crystal & case & method & remark & peak absorption cross section at the oxygen K edge (1st peak out of 5) [Mb] & O K-edge XANES peak height (absolute cross section, 2nd of 5 peaks) [Mb] & O K-edge NEXAFS cross section at the 3rd of 5 maxima [Mb] & oxygen K-edge X-ray absorption cross section at peak 4 of 5 [Mb] & oxygen K-edge X-ray absorption cross section at peak 5 of 5 [Mb] \\
\hline
non-crystalline InGaZnO$_{4}$ & O atom (neighbours Ga at 1.95 Å (which has 5 O), Zn at 2.06 Å (4 O), In at 2.12 Å (5 O), In at 2.29 Å (5 O); 1.58 Å from the defect) at an O vacancy (charge +2; the missing O was bonded to 1 In, 1 Ga and 2 Zn; nearest metals Ga at 2.0 Å, Zn at 2.1 Å, Zn at 2.2 Å, In at 2.4 Å and Ga at 3.5 Å), spectrum broadened by 1 eV, photon energies calibrated using the experimental ZnO peak & r²SCAN with half a core hole & not checked against measurements; a learned potential made the glass & 1.28 & 0.87 & 0.80 & 0.85 & 0.50 \\